Compound, Space group, Case, Method, Remark, Result
Si(110) (rest of the surface covered with H), -, "reaction Ga(CH3)2* + H* → GaCH3* + CH4(g) (elimination from an adsorbed fragment; the group's CH3 leaves with the other site's H, and its Ga atom bonds to that site) at two bonded surface atoms (Si-Ga(CH3)2 and Si-H), 1.25 nm² cell", r2SCAN+rVV10, "its k-points omit Γ, so the gap may be too wide", "calculated gap of the thin slab with its surface states (before the step) 2.04 eV; calculated gap of the thin slab with its surface states (at the transition state) 1.85 eV; calculated gap of the thin slab with its surface states (after the step, with any gaseous product gone) 1.84 eV"
amorphous indium gallium zinc oxide with an atomic ratio of In:Ga:Zn = 2:1:1, -, "Ga atom (neighbours O at 1.82, 1.82 and 1.94 Å; H at 1.63 Å; nearest metal In at 3.10 Å; 1.63 Å from the defect) at an O vacancy holding one H (charge +1; as H on metal; the missing O was bonded to 1 In and 2 Ga; nearest metals Ga at 1.7 Å, Ga at 2.2 Å, In at 2.3 Å, In at 3.0 Å and Zn at 3.4 Å)", r2SCAN, "such values missed their lab check; a learned potential made the glass; the sign means little, as η is near 1", quadrupole coupling C_Q of ⁷¹Ga -20.3 MHz; field-gradient asymmetry η 0.95
GaN(0001) with OH (θ = 3/4) and H2O (θ = 1/4) coadsorbed on separate top-layer Ga atoms, -, "surface Ga atom (bonded to 3 N, and to 2 F of the adsorbate; 1.8 Å below the adsorbate-free surface's top heavy atom) beside reacted MoF6 (turned into F6MoO (with O from the slab, on Ga)), coverage 0.95 per nm²", r2SCAN on r2SCAN+rVV10 geometries, "the slab has an unscreened polarization field; the surface is metastable, as it has a lower form; other products may be lower", "Bader charge of Ga (ground state) 1.78 e; Bader charge of Ga (with the core hole, counting its charge) 2.12 e"
amorphous In-Zn oxide (In:Zn = 5:1), -, "O atom (bonded to 4 In; 3.58 Å from the defect) at an O vacancy (charge +2; the missing O was bonded to 3 In; nearest metals In at 1.9 Å, In at 2.0 Å, In at 2.2 Å, In at 3.7 Å and In at 3.9 Å)", LAK on r2SCAN geometries, such values missed their lab check; a learned potential made the glass, quadrupole coupling C_Q of ¹⁷O -2.16 MHz
amorphous HfO2 with 6.7 F atoms/nm², -, "C atom (bonded to 2 O and C) of intact adsorbed acetic acid, coverage 0.84 per nm²", r2SCAN ΔSCF on r2SCAN+rVV10 geometries, "its lab check passed, but had no case like this; one small patch, and a learned potential made the glass; the surface is metastable, as it has a lower form; at best metastable, as a reacted form is lower; a bond of the surface opens; less sure, as electrons probably drifted into a level that the hole pulls down", "core-level C 1s binding energy (from the vacuum level of the adsorbate-free surface, calibrated to one measured line) 295.25 eV"
Al(N(CH3)2)3 adsorbed on Al/Sc-terminated Al3Sc(111) precovered with 2.5 (Cp) per nm², -, 2.03 nm² cell, optB88-vdW//rev-vdW-DF2, the same calculation in rev-vdW-DF2 missed its lab check on clean surfaces; the surface itself rearranges, adsorption energy (negative if bound) -1.25 eV; change in adsorption energy from the clean surface (positive if weaker) 0.88 eV
outward diffusion of P at the Si-terminated NbSi2(10-12) surface, -, "1.0 P atoms/nm², from its most stable site 2.15 to 4.3 Å deep to that up to 2.15 Å deep", BEEF-vdW on rescaled rev-vdW-DF2 geometries, "not checked against measurements; metastable, as a structure with a displaced host atom lies over 1 eV lower; the saddle leads to a state with a displaced host atom; not the effective barrier, as the route passes a lower minimum that would trap the atom", energy of the saddle point relative to the starting site (without zero-point energy) 0.04 eV
amorphous HfAl2O5, -, "one N2 molecule, at one cell's bottleneck, in a ring of 3 Al, 1 Hf and 4 O atoms, centred 1.99 Å from the nearest atom of the undisturbed glass, closest contact N to O 2.11 Å", r2SCAN+rVV10, "a learned potential made the glass; bonds of the glass change; for the intact gas, which may also react with the glass; the gas is partly an ion, which semilocal DFT favours; a lower path may be missing", length of the hop over the barrier 4.3 Å; largest net move of an atom of the glass in the hop over the barrier 0.8 Å; barrier of that single hop from its shallower side (at coarser settings) 2.60 eV; barrier of that single hop from its deeper side (at coarser settings) 3.23 eV
cubic Y2O3, Ia-3, "Cu on Y's site, on the Y site with 6 O neighbours at a mean 2.28 Å, net spin 1 μB at charge +1 and 2 μB at charge 0, in a metastable form at charge 0", DD-r2SCAN, such values missed their lab check, emission width at 0 K (electron capture at charge +1) 0.63 eV
the gas-phase ligand exchange MoOF4 + SiH2I2 → MoOF3I + SiH2FI, -, -, PW6B95-D3(BJ)//ωB97X-D3(BJ), "not checked against measurements; part of the path wasn't followed, so the barrier may be higher", "transition-state enthalpy at 298 K (relative to the separated reactants, singlet path) 36.5 kJ/mol"
the reaction Ru(Me-amd)2(CO)* → Ru(Me-amd)(CO)* + Me-amd* on Al/Ru-terminated RuAl(110), -, "Me-amd: N,N'-dimethylacetamidinate", RPBE//rev-vdW-DF2, this method puts whole depositions too far uphill, reaction energy (each species adsorbed separately) -0.71 eV
the reaction Ir(C2H4)2(Cp)* → Ir(cyclo[CCHCHCHCH])(C2H4)2* + H* on Ir(211) precovered with 5.5 H per nm², -, 1.82 nm² cell, rev-vdW-DF2, "the barrier may be far too high, as the path may not begin at the reactant's lowest pose", magnitude of the transition state's imaginary frequency (rigid slab) 640 cm-1; net Bader charge on the adsorbate in the transition state -0.25 e; zero-point correction to the forward barrier -0.10 eV
hafnium silicate (HfSiO4), "I41/amd, no. 141", "substitutional P on the Si site complexed with substitutional Ti on the Hf site, charge -3, spin 1, about C1 symmetry, nucleus: O with 1 P at 1.56 Å and 1 Hf at 2.05 Å, 2.83 Å from the atom with the most spin", HSE06, -, net p spin on the atom (in its PAW sphere) 0.016 electrons
bixbyite indium(III) oxide, -, "substitutional Hf on the In site complexed with substitutional Mg on the In site, in its lowest form at each charge", HSE06, not checked against measurements, lowest principal value of the elastic dipole (positive if it expands the crystal) (charge 0) -6.8 eV; middle principal value of the elastic dipole (positive if it expands the crystal) (charge 0) -6.2 eV; highest principal value of the elastic dipole (positive if it expands the crystal) (charge 0) -5.8 eV
clean InP(110), -, "reaction GeH4(g) → GeH3* + H* (dissociative adsorption; GeH3 goes to the In atom and H to the P atom) at two bonded surface atoms (bare In and bare P), 1.47 nm² cell", rev-vdW-DF2//r2SCAN+rVV10, r2SCAN+rVV10 missed its lab check on barriers, activation barrier (from the adsorbed state) 1.23 eV; transition-state energy (relative to the separated reactants) 0.92 eV; reverse barrier 1.27 eV; overall barrier (largest rise from any state to a later one) 1.23 eV
MoOCl3 adsorbed on the Mo(110) surface precovered with 7.1 × 10^14 CH3/cm², -, 1.12 nm² cell, RPBE//rev-vdW-DF2, "the same calculation in rev-vdW-DF2 missed its lab check on clean surfaces; the layer rearranges into a higher form than its reference, and a lower one may exist; an adsorbed state may be short-lived; it may split as it lands", change in adsorption energy from the clean surface (positive if weaker) 3.16 eV